DFT results

formula; system; functional; E_k of SiBr normal to the surface (t = 9.03 fs) [eV]; E_k of SiBr normal to the surface (t = 18.41 fs) [eV]; E_k of SiBr normal to the surface (t = 28.05 fs) [eV]; E_k of SiBr normal to the surface (t = 38.02 fs) [eV]; E_k of SiBr normal to the surface (t = 50.14 fs) [eV]; E_k of SiBr normal to the surface (t = 61 fs) [eV]
(100) silicon substrate, originally bare with buckled dimers in a p(2×2) pattern, that has taken up 3.4 × 10¹⁴ HBr/cm²; recoil ejection of SiBr from the surface, kick along the outward normal to the group SiBr as a whole, which has 3 Si-Si bonds to the surface and whose Si lies 2.07 Å below the highest atom, 1.18 nm² cell at 0 K, one trajectory after a recoil of 19.03 eV; r2SCAN molecular dynamics; 18.06; 15.94; 13.72; 12.37; 11.22; 10.41